Simulation summary

DFT-r2SCAN gives Rh_Si in 4H-SiC (P6₃mc, No. 186) (at a hexagonal (h) Si lattice site, total spin moment 0 μB in the +1 charge state and 1 μB in the 0 charge state) (remark: such barriers missed their lab check, and real ones can be far lower) an electron capture barrier from Marcus theory (initial charge state +1) of 0.95 eV, a classical hole trapping barrier from configuration-coordinate potential energy curves, defect charge 0 before capture of 1.00 eV and a Marcus activation energy for hole capture by the defect in charge state 0 of 0.84 eV.
ωB97X-D3(BJ) predicts that the transition state for the gas-phase ligand-exchange reaction AlH(CH₃)₂ + SiH₂I₂ → AlH(CH₃)I + SiH₂ICH₃ (singlet reaction channel) has an absolute frequency of the imaginary mode of 168 cm^-1, an additional inter-reactant Al–Si bond distance of 2.82 angstrom, a Mayer bond order of the additional Al–Si bond between the two reactants of 0.18 and a Hirshfeld charge of the first reactant fragment of 0.04 e.
CCSD(T) with measured sublimation enthalpies and rev-vdW-DF2's formation energy of the solid predicts that the reaction TiI4(g) + 10/3 SiH3CH3(g) → TiSi2(s) + 4/3 SiI3CH3(g) + 4 H2(g) + 2 CH4(g) has a reaction enthalpy at 298 K of -1.49 eV.
DFT-PBEsol predicts that one Nb adatom on pseudomorphic 2 ML Nb/W(110) (remark: the same calculation in r2SCAN+rVV10 missed its lab check on metal adatoms; functionals disagree on its spin; the added element's arrangement is assumed) has an E_ads (vs. isolated atom, negative = bound) of -5.644 eV.
ωB97X-D3(BJ) gives the Zn(C₂H₅)₂ + CH₃OH → Zn(C₂H₅)(CH₃O) + C₂H₆ protolysis transition state in the gas phase (singlet reaction channel) an absolute frequency of the imaginary mode of 1366 cm^-1, an additional inter-reactant Zn–H bond distance of 1.84 angstrom, a Mayer bond order of the additional Zn–H bond between the two reactants of 0.12 and a Hirshfeld charge of the first reactant fragment of 0.14 e.
r2SCAN ΔSCF on r2SCAN+rVV10 geometries predicts that an O atom (in HO2; bonded to H and O, and to Zr of the surface; donating an H bond to O) of reacted H2O2 (split into HO2 (on Zr) and H (on O)) on hydroxylated monoclinic ZrO₂(1̄11) surface (4.5 bridging OH/nm²) (0.75 nm⁻² coverage) (remark: not checked against measurements; other products may be lower) has an initial-state part of the O 1s shift (relative to O bonded to H and O in gaseous H2O2) of 0.23 eV.
r2SCAN+rVV10 gives a shorted capacitor of tetragonal (P4mm) KNbO3 (001) between Co-ended CoAl(001) electrodes (17 cation planes thick, ending in NbO2, CsCl-type CoAl strained to fit the film, abrupt single-domain model, at the interface that the polarization points toward) (remark: not checked against measurements) an interface distance d from the film's terminal cations to the electrode's first atomic layer of 1.79 angstrom, an electrode rumpling (first atomic layer) of 0.00 angstrom, an areal charge density σ of the nearer electrode half from Bader analysis of 0.75 e/nm², an average Bader charge of the film's outermost O atoms of -1.18 e and a maximum height of the film's O atoms above its outermost cation plane of -0.11 angstrom.
DFT-r2SCAN gives Cᵢ in fluorite CeO₂ (remark: the spin is unsure; a lower state may be missing) a number of unpaired electrons per defect of charge +4 of 0.0, a number of unpaired electrons per defect of charge +3 of 1, a number of unpaired electrons per defect of charge +2 of 0.0 and a number of unpaired electrons per defect of charge 0 of 0.0.
DFT-r2SCAN gives Fe migration by the interstitial mechanism in wurtzite GaN (P63mc) (path: the lowest for long-range travel within one plane, charge +2) (remark: the supercell may bias an open shell's anisotropy; not checked against measurements) a ∂Em/∂ε_biax in the (001) plane, tensile strain positive of -6 meV/%, a minimum strain derivative of the migration barrier over orientations, uniaxial stress along [100] (tensile strain positive) of -13 meV/% and a maximum strain derivative of the migration barrier over orientations, uniaxial stress along [100] (tensile strain positive) of 12 meV/%.
B2GP-PLYP-D3(BJ)//ωB97X-D3(BJ) gives the gas-phase dissociative ionization e⁻ + SiMe3(StBu) → SiMe2(StBu) + CH3⁺ + 2 e⁻ (remark: not checked against measurements) a thermodynamic energy threshold E_thr at 0 K of 13.49 eV.
r2SCAN+rVV10 gives cleavage on the (10-10) plane of C (P63/mmc) (graphitic structure, a cut that shares one atomic plane's atoms between the two sides) (remark: r2SCAN probably overstates the clean faces' magnetism; this cut was chosen for its relaxed work, and a flat one may break fewer bonds) a rigid-body separation energy E_sep at a crack opening of 1.4 Å of 10.661 J/m^2, a rigid-body separation energy E_sep at a crack opening of 1.9 Å of 11.339 J/m^2, a rigid-body separation energy E_sep at a crack opening of 2.6 Å of 11.637 J/m^2, a rigid-body separation energy E_sep at a crack opening of 3.6 Å of 11.764 J/m^2 and an unrelaxed cleavage energy at full separation of 11.852 J/m^2.
DFT-r2SCAN predicts that an O vacancy in an W(110)–m-HfO₂(010)–W(110) sandwich containing 5.6 surplus O atoms per nm² (site in the monoclinic-phase HfO₂ film with 3 Hf bonds, 9.0 Å from the electrode's outermost plane at interface 1, 9.4×10¹³ cm⁻²) (remark: one site in one model; another charge is nearly as low) has a formal charge state of the defect at the electrode's EF of 0.00 e, a number of electrons the electrode gains from the defect, from Bader analysis of 0.01 and a smallest Hf-Hf separation across the vacancy of 3.28 angstrom.